Calculated properties

DFT (PBEsol) predicts that BaCrSe3 (Pm-3m) (remark: not the ground state) has a magnetization M of 0.52 μB per atom.
WC predicts that Mn5Fe4Pd (P4/mmm) has a volume per atom of 11.5 Å³/atom.
PET-OMat-S (machine-learned potential) gives FePt3Ni3 (R3m) a c44 of 64.33 GPa, a Poisson's ratio from the Hill-averaged bulk and shear moduli of 0.327, a polycrystalline P-wave velocity of 4.663 km s⁻¹, a transverse wave speed c_T in a polycrystalline solid of 2.364 km s⁻¹ and a Debye temperature from elastic constants of 332.7 K.
rev-vdW-DF2 gives Pb2ZnO2Cl2 (C2/m) (+1.5% biaxial strain in the (001) plane) a volume per atom of 20.4 Å³/atom.
PET-OMat-S (machine-learned potential) predicts that Sr2AuP (R3m) has a Hill shear modulus of 14.64 GPa, a VRH-averaged elastic modulus E of 37.23 GPa, a c11 of 51.25 GPa, a c12 of 20.52 GPa, a c13 of 14.06 GPa and a c33 of 45.63 GPa.
AM05 predicts that Sn3SiC (Ima2) (under an applied pressure of 4 GPa) (remark: doubtful) has a density of electronic states g(E) within roughly 0.2 eV on either side of the Fermi level of 0.296 states/eV per atom.
r2SCAN meta-GGA gives TiPdGe (Pnma) a calculated band gap of 0.00 eV.
r²SCAN-L predicts that MnNi6Ga (P-6m2) has a density of electronic states g(E) within roughly 0.2 eV on either side of the Fermi level of 0.906 states/eV per atom, a spin polarization near the Fermi level of -47.61 % and a largest on-site spin moment of 3.501 μB.
DFT (PBEsol) predicts that YSnGe (P63/mmc) (remark: doubtful) has a density of electronic states g(E) within roughly 0.2 eV on either side of the Fermi level of 0.505 states/eV per atom.
PET-OMat-S (machine-learned potential) gives Fe2NiAl3 (P4/mmm) an E_form of -0.45 eV atom⁻¹.
r²SCAN+D3(BJ) predicts that C8H6Se2 (P21/c) (under an applied pressure of 2 GPa) has a volume per atom of 10.7 Å³/atom.
DFT (PBEsol) gives La4RhAg3 (Pmm2) (remark: without LO-TO splitting) a highest phonon wavenumber at q = 0 (without LO–TO splitting) of 138 cm-1.
GW (G0W0 from r²SCAN) gives La2Sn2O7 (Fd-3m) (+3% uniaxial strain along [110]) a calculated band gap of 4.42 eV. When unstrained La2Sn2O7 (pyrochlore, Fd-3m) is measured, the band gap is 4.5 eV.
DFT (PBEsol) gives Hg2ZnSeTe2 (P3m1) a calculated band gap of 0.00 eV.
vdW-DF gives AlBiS (Cmc21) (biaxial ε_∥ = -3%, (001) plane) a volume per atom of 28.2 Å³/atom.
DFT (PBEsol) gives Ba4Ti3Se10 (I4/mmm) a density of electronic states g(E) within roughly 0.4 eV on either side of the Fermi level of 0.294 states/eV per atom.
r2SCAN meta-GGA gives Cs2SiH6 (Fm-3m) (-2% uniaxial strain along [001]) a calculated band gap of 2.82 eV.
TASK gives SnPbSeTe (P4/nmm) (-1.5% biaxial strain in the (001) plane) a calculated E_g^dir of 0.263 eV.
PET-MAD-S 1.6 (machine-learned potential) gives Cd2Hg2S3Se (Pm) an E_form of -0.52 eV atom⁻¹.
PBEsol+D3(BJ) predicts that Ga2PAs (P-4m2) (same cell size and shape as In2PAs) has a min. optical phonon freq. at Γ (imag. as negative) of 91.85 cm-1.
PET-OMat-S (machine-learned potential) predicts that Ba4Pd4Li3CdZn4 (R3m) has a volume per atom of 25.8 Å³/atom.
DFT (PBEsol) gives In3B2SbAs4 (Imm2) (uniaxial strain ε = -1.2% along [100]) (remark: doubtful) an elastic strain energy of 0.766 meV atom⁻¹.
r2SCAN meta-GGA gives scheelite LuVO4 (uniaxial strain ε = +3% along [110]) a calculated band gap of 2.78 eV. In the lab, unstrained LuVO4 (I41/amd) shows a band gap of 3.8 eV (single crystal).
DD-r²SCANH predicts that C4H21NO6 (P21/m) (under an applied pressure of 1 GPa) has a calculated E_g^dir of 8.929 eV.
r2SCAN meta-GGA gives Sc8AlInBi2N4 (Imm2) (+3% biaxial strain in the (001) plane) a maximum distance from In to its first-shell neighbors of 3.421 Å and a strain perpendicular to the (001) plane of -1.720 %.
r2SCAN meta-GGA gives ZrRhAl5 (P4/mmm) (-1.6% biaxial strain in the (100) plane) a lattice parameter c of 6.646 Å, a mass per unit volume of 4.759 g/cm^3, an avg. NN distance r_NN of 2.581 Å, a shortest bond length from Al to its first coordination sphere of 2.461 Å, a maximum distance from Al to its first-shell neighbors of 2.940 Å and a strain perpendicular to the (100) plane of 0.771 %.
PET-OMAD-S (machine-learned potential) predicts that GaAlPSb (P2/m) has an E_form of -0.04 eV atom⁻¹.
PET-MAD-S 1.6 (machine-learned potential) predicts that In7N3Sb2As2 (P1) (under an applied pressure of 1 GPa) has a volume per atom of 22.9 Å³/atom.
SOGGA11 predicts that BaGe2 (P6/mmm) has a c33 of 58.22 GPa, a c44 of 26.07 GPa and a Poisson's ratio from the Hill-averaged bulk and shear moduli of 0.367.
DFT (PBEsol) predicts that CaPb2Hf3O9 (Cmmm) (under an applied pressure of 3 GPa) has a volume per atom of 13.5 Å³/atom.
HSE06 hybrid DFT gives LaCo2Ge2 (I4/mmm) a density of electronic states g(E) within roughly 0.2 eV on either side of the Fermi level of 0.264 states/eV per atom.
DFT (PBEsol) predicts that Zr2Co2Li (Immm) (-3% uniaxial strain along [010]) (remark: doubtful: the average over energy may be far from the value at the Fermi level itself, and can even change the other way) has a density of electronic states g(E) within roughly 0.2 eV on either side of the Fermi level of 0.825 states/eV per atom.